Calculated properties

InSb, Mo substituting for In (Mo<sub>In</sub>) by HSE06 hybrid DFT (remark: this method missed its lab check) → highest stable charge 1 e, lowest stable charge 0.00 e
ordered In<sub>0.75</sub>Al<sub>0.25</sub>As in P-43m, Mo substituting for In (Mo<sub>In</sub>), alloy with an ordered atomic arrangement by DD-RSH-CAM → highest stable charge 1 e, lowest stable charge 0.00 e
α-As<sub>2</sub>Se<sub>3</sub>, P interstitial (P<sub>i</sub>) by HSE06 hybrid DFT (remark: a lower state may be missing; a further charge may be stable; this method missed its lab check) → highest stable charge 3 e
zinc-blende AlP in F-43m, Ta substituting for Al (Ta<sub>Al</sub>) by DD-RSH-CAM → highest stable charge 2 e, lowest stable charge 0.00 e